Calculated properties

LAK on r2SCAN geometries gives an In atom (bonded to 5 O; to 4 O without the defect; 3.73 Å from the defect) at an O vacancy holding one H (charge +1; as H on metal; the missing O was bonded to 4 In; nearest metals In at 2.0 Å, In at 2.1 Å, In at 2.2 Å, In at 2.8 Å and In at 3.7 Å) in a-In–Ga–Zn–O with cation ratio In:Ga:Zn = 4:1:1 (remark: such values missed their lab check, which had only other elements; a learned potential made the glass) a quadrupole coupling constant C_Q of ¹¹⁵In of 205 MHz. r²SCAN predicts that an In atom (neighbours O at 2.15, 2.18, 2.20, 2.23 and 2.33 Å; H at 1.84 Å; nearest metal In at 3.15 Å; 1.84 Å from the defect) at interstitial H (charge -1; as H on metal; nearest metals In at 1.8 Å, In at 2.3 Å, Ga at 3.2 Å, Zn at 3.5 Å and Ga at 3.5 Å) in a-InGaZnO₄ at a low density of 5.53 g/cm³ (remark: such values missed their lab check, which had only other elements; a learned potential made the glass; usually not the lowest form at this charge) has a quadrupole coupling constant C_Q of ¹¹⁵In of -132 MHz and a quadrupolar asymmetry of 0.43. LAK on r2SCAN geometries gives an In atom (neighbours O at 2.03, 2.05, 2.12, 2.23 and 2.43 Å; nearest metal Zn at 3.15 Å; 2.76 Å from the defect) at interstitial H (charge +1; as a hydroxyl; nearest metals Zn at 2.4 Å, Zn at 2.5 Å, In at 2.8 Å, Ga at 3.0 Å and In at 3.1 Å) in a-In–Ga–Zn–O with cation ratio In:Ga:Zn = 2:1:2 (remark: such values missed their lab check, which had only other elements; a learned potential made the glass) a quadrupole coupling constant C_Q of ¹¹⁵In of -293 MHz and a quadrupolar asymmetry of 0.80. LAK on r2SCAN geometries gives an In atom (bonded to 5 O; 3.16 Å from the defect) at interstitial H (charge -1; as H on metal; nearest metals In at 1.8 Å, In at 1.9 Å, In at 3.2 Å, In at 3.3 Å and In at 3.4 Å) in In₂O₃ in the amorphous state (remark: such values missed their lab check, which had only other elements; a learned potential made the glass; usually not the lowest form at this charge; includes a lasting rearrangement of the glass) a quadrupole coupling constant C_Q of ¹¹⁵In of 247 MHz. HSE06 on r2SCAN geometries gives an In atom (bonded to 6 O; 3.70 Å from the defect) at an O vacancy (charge 0; the missing O was bonded to 3 In and 1 Ga; nearest metals Ga at 1.6 Å, In at 1.9 Å, In at 2.4 Å, In at 2.5 Å and In at 3.7 Å) in a-InGaO (In:Ga = 3:1) (remark: such values missed their lab check, which had only other elements; a learned potential made the glass) a quadrupole coupling constant C_Q of ¹¹⁵In of 116 MHz. LAK on r2SCAN geometries gives an In atom (bonded to 5 O; 3.64 Å from the defect) at an O vacancy holding two H (charge +2; as one H on metal and a hydroxyl; the missing O was bonded to 3 In; nearest metals In at 1.8 Å, In at 2.3 Å, In at 2.3 Å, In at 3.2 Å and In at 3.6 Å) in a-In–Ga–Zn–O with cation ratio In:Ga:Zn = 10:1:1 (remark: such values missed their lab check, which had only other elements; a learned potential made the glass) a quadrupole coupling constant C_Q of ¹¹⁵In of -229 MHz. r²SCAN gives an In atom (neighbours O at 2.10, 2.21, 2.22 and 2.28 Å; H at 1.77 Å; nearest metal Ga at 3.29 Å; 1.77 Å from the defect) at interstitial H (charge -1; as H on metal; nearest metals In at 1.8 Å, Ga at 2.7 Å, In at 2.8 Å, Ga at 2.9 Å and Ga at 3.1 Å) in a-InGaO (In:Ga = 1:1) (remark: such values missed their lab check, which had only other elements; a learned potential made the glass; usually not the lowest form at this charge; the sign means little, as η is near 1) a quadrupole coupling constant C_Q of ¹¹⁵In of 288 MHz and a quadrupolar asymmetry of 0.98. LAK on r2SCAN geometries predicts that an In atom (bonded to 6 O; to 5 O without the defect; 3.63 Å from the defect) at an O vacancy holding one H (charge +1; as H on metal; the missing O was bonded to 1 In, 1 Ga and 1 Zn; nearest metals Ga at 1.7 Å, Zn at 2.1 Å, In at 2.1 Å, In at 3.6 Å and In at 3.8 Å) in amorphous In-Ga-Zn oxide (In:Ga:Zn = 2:1:1) (remark: such values missed their lab check, which had only other elements; a learned potential made the glass) has a quadrupole coupling constant C_Q of ¹¹⁵In of 258 MHz. LAK on r2SCAN geometries predicts that an In atom (neighbours O at 2.01, 2.10, 2.11 and 2.15 Å; nearest metal In at 3.33 Å; 2.13 Å from the defect) at an O vacancy (charge +2; the missing O was bonded to 3 In; nearest metals In at 2.1 Å, In at 2.6 Å, In at 3.4 Å, In at 3.5 Å and In at 3.5 Å) in a-InZnO (In:Zn = 2:1) (remark: such values missed their lab check, which had only other elements; a learned potential made the glass) has a quadrupole coupling constant C_Q of ¹¹⁵In of 336 MHz and a quadrupolar asymmetry of 0.34. r2SCAN with semicore states gives an In atom (bonded to 5 O at 2.04 to 2.21 Å) in a-In–Ga–Zn–O with cation ratio In:Ga:Zn = 3:1:2 (pristine, quenched model 4) (remark: such values missed their lab check, which had only other elements; a learned potential made the glass) a quadrupole coupling constant C_Q of ¹¹⁵In of -209 MHz. LAK on r2SCAN geometries predicts that an In atom (bonded to 5 O; 2.69 Å from the defect) at interstitial H (charge -1; as H on metal; nearest metals In at 1.9 Å, In at 2.0 Å, In at 2.7 Å, Zn at 2.9 Å and In at 3.2 Å) in a-In–Ga–Zn–O with cation ratio In:Ga:Zn = 3:1:1 (remark: such values missed their lab check, which had only other elements; a learned potential made the glass; usually not the lowest form at this charge; includes a lasting rearrangement of the glass) has a quadrupole coupling constant C_Q of ¹¹⁵In of 213 MHz. HSE06 on r2SCAN geometries predicts that an In atom (bonded to 5 O; 3.58 Å from the defect) at an O vacancy holding two H (charge 0; as two H on metals; the missing O was bonded to 2 In, 1 Ga and 1 Zn; nearest metals Zn at 1.9 Å, Ga at 2.1 Å, In at 2.5 Å, In at 3.1 Å and In at 3.6 Å) in a-In–Ga–Zn–O with cation ratio In:Ga:Zn = 3:2:1 (remark: such values missed their lab check, which had only other elements; a learned potential made the glass) has a quadrupole coupling constant C_Q of ¹¹⁵In of 200 MHz. r²SCAN predicts that an In atom (bonded to 6 O at 2.07 to 2.33 Å) in a-In–Ga–Zn–O with cation ratio In:Ga:Zn = 1:2:1 (pristine, quenched model 1) (remark: such values missed their lab check, which had only other elements; a learned potential made the glass; the sign means little, as η is near 1) has a quadrupole coupling constant C_Q of ¹¹⁵In of 163 MHz and a quadrupolar asymmetry of 0.91. HSE06 on r2SCAN geometries predicts that an In atom (bonded to 6 O; 3.88 Å from the defect) at interstitial H (charge -1; as H on metal; nearest metals Ga at 1.5 Å, Ga at 2.5 Å, In at 2.6 Å, In at 3.0 Å and In at 3.1 Å) in amorphous In-Ga-Zn oxide (In:Ga:Zn = 2:2:1) (remark: such values missed their lab check, which had only other elements; a learned potential made the glass; usually not the lowest form at this charge; includes a lasting rearrangement of the glass) has a quadrupole coupling constant C_Q of ¹¹⁵In of 207 MHz. LAK on r2SCAN geometries predicts that an In atom (bonded to 5 O at 2.09 to 2.19 Å) in a-InZnO (In:Zn = 1:1) (pristine, quenched model 3) (remark: such values missed their lab check, which had only other elements; a learned potential made the glass; the sign means little, as η is near 1) has a quadrupole coupling constant C_Q of ¹¹⁵In of 140 MHz. HSE06 on r2SCAN geometries predicts that an In atom (neighbours O at 2.14, 2.18, 2.20, 2.22 and 2.47 Å; H at 1.86 Å; nearest metal Zn at 2.96 Å; 1.86 Å from the defect) at interstitial H (charge -1; as H on metal; nearest metals In at 1.9 Å, Zn at 1.9 Å, Zn at 2.4 Å, In at 2.5 Å and Ga at 3.2 Å) in a-In–Ga–Zn–O with cation ratio In:Ga:Zn = 5:1:6 (remark: such values missed their lab check, which had only other elements; a learned potential made the glass; usually not the lowest form at this charge) has a quadrupole coupling constant C_Q of ¹¹⁵In of 248 MHz and a quadrupolar asymmetry of 0.77. r2SCAN with semicore states predicts that an In atom (bonded to 6 O at 2.06 to 2.61 Å) in a-In–Ga–Zn–O with cation ratio In:Ga:Zn = 5:1:3 (pristine, quenched model 3) (remark: such values missed their lab check, which had only other elements; a learned potential made the glass) has a quadrupole coupling constant C_Q of ¹¹⁵In of -289 MHz.